Calculated properties

[RPBE//rev-vdW-DF2] the reaction CCHCCHO* → CCHO* + CHC* on Mo(321): activation barrier relative to the adsorbed reactant = 0.72 eV
[optB88-vdW//rev-vdW-DF2] the reaction CH3CH(CH3)CH2C(CH3)CH3* → CH3CH(CH3)CHC(CH3)CH3* + H* on Ru(0001) (remark: the same calculation in rev-vdW-DF2 missed its lab check): activation barrier relative to the adsorbed reactant = 0.38 eV
[optB88-vdW//rev-vdW-DF2] cyclo[C(CCHO)CCHCHCH]* → cyclo[C(CCH)CCHCHCH]* + O* on Rh(211) (remark: the same calculation in rev-vdW-DF2 missed its lab check): activation barrier relative to the adsorbed reactant = 1.31 eV
[RPBE//rev-vdW-DF2] the reaction Ir(CH2CHCH2)3* → Ir(CH2CHCH2)2(CH2CCH2)* + H* on Ir(111) (remark: the reactant is unbound in this method, so this means little): activation barrier relative to the adsorbed reactant = 0.38 eV
[optB88-vdW//rev-vdW-DF2] CH2CCH* → CH2* + CHC* step on Si-terminated RhSi(011), MnP prototype, with b < a < c (remark: the same calculation in rev-vdW-DF2 missed its lab check): activation barrier relative to the adsorbed reactant = 1.51 eV
[r2SCAN+rVV10//rev-vdW-DF2] CH3F(ads) → CH3(ads) + F(ads) on Si-terminated tetragonal MoSi2(112) (remark: the same calculation in rev-vdW-DF2 missed its lab check; a structure isn't fully relaxed): activation barrier relative to the adsorbed reactant = 0.49 eV, Ea,app (from the gas-phase reactant) = 0.24 eV